Simulation summary

orthorhombic Rh2SnZr in Pmmn; r²SCAN; ε2^inter(3 eV): 15; ε2^inter(5 eV): 13
monoclinic CGa2Ru2Sr2 in C2/m; r²SCAN; ε2^inter(0.5 eV): 39; ε2^inter(0.75 eV): 27; ε2^inter(1 eV): 19; ε2^inter(1.25 eV): 17; ε2^inter(1.5 eV): 15; ε2^inter(2 eV): 13
orthorhombic CuIrSr3 in Pmmn; r²SCAN; ε2^inter(0.5 eV): 49; ε2^inter(0.75 eV): 30; ε2^inter(1 eV): 22; ε2^inter(1.25 eV): 14; ε2^inter(1.5 eV): 12; ε2^inter(2 eV): 13
Tm2Pt in Pnma; r²SCAN; ε2^inter(3 eV): 8.2; ε2^inter(5 eV): 8.2
tetragonal B2Co2LaN in I4/mmm; r²SCAN; ε2^inter(3 eV): 14; ε2^inter(5 eV): 5.5
tetragonal Au5CdLi2 in I4/mmm; r²SCAN; ε2^inter(3 eV): 6.5; ε2^inter(5 eV): 4.3
rhombohedral Ag2Ga2Mg in R-3m; r²SCAN; ε2^inter(3 eV): 10; ε2^inter(5 eV): 2.7
SrYRh4 in F-43m; r²SCAN; ε2^inter(3 eV): 15; ε2^inter(5 eV): 6.2